substrate-free 1L 2H-MoS2 with one Cr adatom; r2SCAN+rVV10 (remark: such values missed their lab check); charge-state transition level (+/0) referenced to the VBM 1.20 eV; charge-state transition level (+/0) under the CBM 0.57 eV; ε(+1/0) − E_vac -4.96 eV
acetylacetone (enol) adsorbed on amorphous SiO2 with 4.1 Si-CH3 per nm², coverage 0.69 per nm², reacted: C6H11O2 (with CH3 from the surface, on Si), 1 O-H bond opened and 1 C-C and 1 O-H bonds formed; ωB97M-V//r2SCAN+rVV10 (remark: not checked against measurements; one small patch, and a learned potential made the glass; other products may be lower); adsorption energy of the reacted state relative to the gas-phase molecule (negative if exothermic) -1.68 eV
initially bare α-Al2O3(0001), after adsorbing 0.7 HCl per nm², 1.37 nm² cell; r2SCAN+rVV10; mean QTAIM (Bader) atomic charge in the starting surface, surface Al subsequently bonded to 1 added Cl 2.55 e; ⟨q_Bader⟩ after modification, surface Al coordinated by 1 added Cl 2.56 e; mean d(Al–O) of intact back bonds, pre-modification, surface Al receiving 1 added Cl 1.687 Å; average backbond length to O after the modification for surface Al bound to 1 of the added Cl (intact backbonds only) 1.773 Å
silicon nitride wet-etch step in which water, aided by NH3, cleaves the Si-N bond of the model cluster Si(NH2)2(OH)-NHSiH3 in aqueous solution, 3 additional explicit water molecules, 1 M etchant, associative mechanism; r2SCAN-D4/SMD//B3LYP-D4 (remark: this method missed its lab check; the change with temperature is unreliable; ωB97M-V's Si-N barriers are far below those from measured etch rates); log10 of the reaction rate per bond in 1/s from the Eyring equation at 80 °C with 1 M etchant 4.4
Si–N bond-breaking reaction between H2SO4 and Si(NHSiH3)2(OH)-NHSiH3 (silicon nitride in the cluster approximation) under aqueous conditions, 3 additional explicit water molecules, 1 M preassociated etchant, associative pathway; r2SCAN-D4/SMD//B3LYP-D4 (remark: this method missed its lab check); complexation free energy at 25 °C (reactant complex minus separated reactants) 0.8 kJ/mol; first transition-state free energy referenced to the reactants at infinite separation (silicon–oxygen bond formation, 25 °C) 24.3 kJ/mol; Gibbs energy change from the separated reactants to the first intermediate (adduct) at 25 °C 9.4 kJ/mol; ΔG of the second intermediate vs. separated reactants (adduct, 25 °C) 8.8 kJ/mol; relative Gibbs energy of TS2 (hydrogen transfer, 25 °C, separated reactants as zero) 7.3 kJ/mol; Gibbs energy of the third reaction intermediate (adduct) minus the summed Gibbs energies of the individual reactants at 25 °C -6.4 kJ/mol
gas-phase dissociative electron attachment e⁻ + Ge(CH2tBu)Cl3 → GeCl3⁻ + CH2tBu; B2GP-PLYP-D3(BJ)//ωB97X-D3(BJ) (remark: not checked against measurements); reaction threshold energy from thermochemistry at 0 K -0.49 eV
SiH3(NMe2) adsorbed on TiN(111), with a full layer of NH in the places of the next N, coverage 1.08 per nm², intact; rev-vdW-DF2 (remark: not checked against measurements; an idealized termination); E_slab+ads − E_slab − E_ads,free -0.45 eV
an isolated pair of neutral Na atoms, lowest electronic state found, relative to the separate atoms; scalar-relativistic CCSD(T) (remark: not checked against measurements); interaction potential at an internuclear distance of 0.1 Å 9156.1 eV; interaction potential at an internuclear distance of 0.125 Å 6430.7 eV; interaction potential at an internuclear distance of 0.15 Å 4757.8 eV; interaction potential at an internuclear distance of 0.2 Å 2875.5 eV; interaction potential at an internuclear distance of 0.25 Å 1857.4 eV; interaction potential at an internuclear distance of 0.3 Å 1236.1 eV
(-111) facet of monoclinic HfO2 bearing 2.3 terminal and 2.3 bridging hydroxyl (OH) groups per square nanometer, tetrakis(dimethylamido)hafnium adsorbed, lateral cell area: 1.31 nm²; transition-state theory on optB88-vdW//r2SCAN+rVV10 (remark: not checked against measurements); Arrhenius desorption activation energy of the intact molecule at 250 °C 2.61 eV; common logarithm of k_des in s⁻¹ for the molecularly adsorbed species leaving intact at 150 °C -5.8; common logarithm of k_des in s⁻¹ for the molecularly adsorbed species leaving intact at 250 °C 0.2; common logarithm of k_des in s⁻¹ for the molecularly adsorbed species leaving intact at 350 °C 4.2; common logarithm of k_des in s⁻¹ for the molecularly adsorbed species leaving intact at 450 °C 7.1
bare NiSi(010), in the setting Pnma, whose b is the shortest axis, surface Si atom (bonded to 4 Ni and Si, and to F of the adsorbate; 0.1 Å above the adsorbate-free surface's top heavy atom; one of 2 alike) beside reacted WF6 (split into F5W (on Si) and F (on Si)), coverage 0.89 per nm²; r2SCAN ΔSCF on r2SCAN+rVV10 geometries (remark: its lab check passed, but had no case like this; the thin slab distorts; the surface is metastable, as it has a lower form; other products may be lower); Si 2p3/2 core-electron binding energy (CEBE) from E_F on a scale anchored to one measured line 100.02 eV; ΔE_B(Si 2p3/2) relative to the substrate line 0.46 eV; initial-state contribution to the substrate-referenced silicon 2p3/2 binding-energy shift 0.17 eV; final-state relaxation term in BE(Si 2p3/2) − BE(substrate Si 2p3/2) 0.29 eV
the gas-phase dissociative electron attachment e⁻ + BFI2 → BI2 + F⁻; PBE0-D3(BJ)//ωB97X-D3(BJ) (remark: not checked against measurements); reaction threshold energy from thermochemistry at 0 K 3.50 eV
stepped Si(001)-(2×1) with rebonded SB steps, H-terminated except at the reaction site, reaction Si3H8(g) → Si2H5* + SiH3* (dissociative adsorption) at two neighbouring rebonded atoms at a step's foot (bare Si and bare Si), 4.73 nm² slab cell; transition-state theory on HSE06-D3(BJ)//r2SCAN+rVV10 (remark: r2SCAN+rVV10 missed its lab check on barriers; a barrierless path may exist); log k (base 10, s⁻¹) referenced to the adsorbed state, T = 1000 °C 11.4
F_O in amorphous In-Zn oxide (In:Zn = 5:1), on a host O site, original nearest neighbours Zn (1.97 Å), Zn (2.01 Å), In (2.16 Å) and In (2.18 Å); HSE06 (relaxed in HSE06) (remark: a learned potential made the glass; not checked against measurements; one site in one model); charge-state transition level (+/-) under the CBM -1.25 eV
Al(CH3)* dissociation into Al* and CH3* on Ru(10-11); RPBE//rev-vdW-DF2; activation energy from the adsorbed reactant 0.92 eV
amorphous In-Ga-Zn oxide (In:Ga:Zn = 2:1:2), defect-free, quenched sample 4; HSE06 ΔSCF on r2SCAN geometries (remark: such values missed their lab check; a learned potential made the glass); change in the mean O 1s − In 3d binding energy difference relative to crystalline In2O3 -0.05 eV; offset of the mean oxygen 1s minus gallium 2p binding-energy difference from the crystalline beta-Ga2O3 value -0.43 eV; change in the mean O 1s − Zn 2p binding energy difference relative to crystalline ZnO -0.46 eV
amorphous Ta2O5 with 4.7 OH per nm², reaction C5H13O2Si* + H2 → C5H14O2Si + H* at a full inhibitor layer of trimethoxy(propyl)silane (bound by Si(nPr)(OMe)3 + H* → SiC5H13O2* + CH4O; 1.6 per nm²), 1.27 nm² cell; r2SCAN+rVV10 (remark: one patch of a glass that a learned potential made; the slab has a lower form); Bader charge of the reacting O atom at the transition state -1.40 e; Bader charge of the reacting Si atom at the transition state 3.18 e
a-InGaZnO4 cooled at a rate of 270 × 10¹² K/s, Ga atom (bonded to 5 O; 3.12 Å from the defect) at interstitial H (charge -1; as a hydroxyl; nearest metals In at 2.6 Å, In at 2.7 Å, Ga at 2.8 Å, In at 2.8 Å and In at 3.0 Å); r²SCAN (remark: such values missed their lab check; a learned potential made the glass; metals trap two of the electrons, and in HSE06 such forms are almost never as stable as charge +1; includes a lasting rearrangement of the glass); NQCC C_Q for Ga-71 -17.1 MHz; EFG asymmetry parameter η 0.22
Zn-doped Rh Σ5 (210)[001] symmetric tilt grain boundary (fcc), Γ = 1/0.81 atoms/nm²; RPBE (remark: only its sign in r2SCAN was checked against measurements); Rice-Wang strengthening energy per solute atom (positive = strengthening, negative = embrittling), solute in its most stable site on either fracture surface -0.65 eV
polar orthorhombic (Pca21) Hf0.75Zr0.25O2 with Sr on 3.12% of the cation sites and compensating vacancies on 1.56% of the O sites, stress-free, one quasi-random Hf23Zr8SrO63 cell; HSE (remark: not checked against measurements); K_VRH 207 GPa; modulus of rigidity (Hill average) 108 GPa
SnO2 (P42/mnm) with W on 6.25% of the Sn sites (1.7×10²¹ cm⁻³), periodic array of neutral dopants, at the undoped r2SCAN lattice, no spin-orbit coupling; LAK on r2SCAN geometries (remark: not checked against measurements; dopant states pin the Fermi level, so the carrier count is an estimate); rigid-band E_F − E_CBM of the pure host at equal electron concentration 0.870 eV; density of states at the Fermi energy for a rigid-band model of the pristine host with equal electron density 1.2e+21 per eV per cm³
Cl_O in amorphous In-Ga oxide (In:Ga = 2:1); DD-PBE0 (remark: a learned potential made the glass; not checked against measurements; only 4 of 8 sites gave a value; the sites that gave a value needn't be typical); σ(ΔE_rxn) over sites for filling V_O from ½Cl2 (q = 0 → +1, E_F = E_C) 0.65 eV; σ(ΔE_rxn) over sites for filling V_O from ½Cl2 (q = +2 → +1, E_F = E_C) 0.23 eV
reaction Mo((CH3)3CN)2Cl2(g) → Mo(s) + 2 CH3C(CH2)CH3(g) + Cl2(g) + H2(g) + N2(g); ωB97M-V with measured sublimation enthalpies (remark: this method missed its lab check); ΔH_r at 298 K 2.74 eV
isolated neutral Al–Ni atom pair, vs. E_cm, classical scattering on the repulsive part of V(r), lowest state found; scalar-relativistic MP2 (remark: not checked against measurements; less sure, as one determinant describes the pair poorly; far from CCSD(T), as second order isn't enough); diffusion cross section at 100 eV 2.79 Å²; diffusion cross section at 300 eV 1.70 Å²; diffusion cross section at 1000 eV 0.826 Å²; diffusion cross section at 3000 eV 0.380 Å²
aqueous [Ce(C3H2O4)(OH)(H2O)6], dodecahedral, doublet, ligand bound by 1 carboxyl O; ligand, in any protonation state: malonate; B3LYP-D4/C-PCM with 12 explicit outer waters; d_av(Ce–O_carboxyl) 2.450 Å; d_avg(Ce–OH) 2.392 Å; Ce–water bond distance (avg.) 2.619 Å; hydrogen-bond number N_HB (donor: solute, acceptor: outer waters) 10; total number of HBs accepted from the outer solvating waters 9
reaction 2 NiCp2(g) + SiH3CH3(g) → Ni2Si(s) + 4 CpH(g) + 1/2 C2H4(g); r2SCAN+rVV10//rev-vdW-DF2 (remark: this method missed its lab check, putting depositions too far uphill); electronic energy of reaction -1.82 eV; Gibbs free energy of reaction at 200 °C and 1 bar partial pressure of each gas -2.69 eV; Gibbs free energy of reaction at 300 °C and 1 bar partial pressure of each gas -2.90 eV; Gibbs free energy of reaction at 400 °C and 1 bar partial pressure of each gas -3.10 eV
Ru2Al3 [I4/mmm], randomly placed Ru atoms on Al sites, 6.0 per 100 lattice sites, or 10% of the Al sites; GGA-PBEsol; atomic RMSD from ideal lattice sites 0.09 Å; largest principal strain against the perfect crystal at equal volume (in any cell, uncertain by up to 2 points) 2.1 %
tetragonal lead titanate, point defect Mo_i; r2SCAN with HSE06 band edges (remark: a lower state may be missing; less sure for a partly filled d or f shell; an unsure finite-size correction; the host's gap is unsure); charge-state transition level (6+/5+) referenced to the VBM 0.77 eV; charge-state transition level (6+/5+) under the CBM 2.29 eV; charge-state transition level (5+/4+) referenced to the VBM 1.08 eV; charge-state transition level (5+/4+) under the CBM 1.98 eV; charge-state transition level (4+/2+) referenced to the VBM 1.67 eV; charge-state transition level (4+/2+) under the CBM 1.38 eV
wurtzite GaN [P63mc], interstitial N, net spin 1 μB at charge 0 and 0 μB at charge -1; HISS + one-dimensional multiphonon theory with HSE06 coupling (remark: other routes probably dominate; such values missed their lab check badly, and real capture can be far faster); direct multiphonon electron capture cross-section at 300 K, charge state 0 1.4e-19 cm²
C [Fd-3m], cleavage on the (100) plane, cut between atomic planes 0.89 Å apart; r²SCAN (remark: on a k-mesh that may miss the band edges); calculated E_g with the two halves rigidly pulled apart by 0.15 Å 4.01 eV; calculated E_g with the two halves rigidly pulled apart by 0.3 Å 3.09 eV; calculated E_g with the two halves rigidly pulled apart by 0.45 Å 1.74 eV; calculated E_g with the two halves rigidly pulled apart by 0.56 Å 0.66 eV; calculated E_g with the two halves rigidly pulled apart by 0.6 Å 0.25 eV; calculated E_g with the two halves rigidly pulled apart by 0.8 Å 0.00 eV
adsorbed CH3CC on Si-terminated tetragonal MoSi2(112); r2SCAN+rVV10//rev-vdW-DF2 (remark: the same calculation in rev-vdW-DF2 missed its lab check; the surface itself rearranges); formation energy referenced to gas-phase CH4 and H2 3.25 eV
clean RuAl(110) surface, surface Al atom (bonded to 6 Ru and 4 Al, and to Pt of the adsorbate; 0.2 Å below the adsorbate-free surface's top heavy atom; one of 2 alike) beside intact adsorbed Pt(MeCp)Me3, at a coverage of 1.00/nm²; RPBE ΔSCF on r2SCAN+rVV10 geometries (remark: its lab check passed, but had no case like this; partly dissociated, with a bond stretched by over 18%; its calibration, in a metal, may not carry over; at best metastable, as a reacted form is lower); Al 2p3/2 core-electron binding energy (CEBE) from E_F on a scale anchored to one measured line 71.89 eV
the reaction Ti(N(CH3)2)2Cl2* + AlI3* → Ti(N(CH3)2)2Cl* + AlClI3* on Al-terminated Al3Ti(110); harmonic transition-state theory on rev-vdW-DF2 (remark: this method missed its lab check on barriers; the program warned about an electronic state; only an estimate, as no saddle converged; further bonds break past the saddle); lg(k_f/s⁻¹) at 200 °C, site-normalised, unit coverages -0.9; lg(k_f/s⁻¹) at 300 °C, site-normalised, unit coverages 1.7; lg(k_f/s⁻¹) at 400 °C, site-normalised, unit coverages 3.5